Li2PdO2 in Immm, (010) surface, 7.6 Å film by CHGNet 0.3.0 (machine-learned potential) -> E_surf 0.41 J/m²
CdSe2O5 in C2/c, (001) surface, 5.2 Å film by PET-MAD-S 1.6 (machine-learned potential) -> E_surf 0.29 J/m²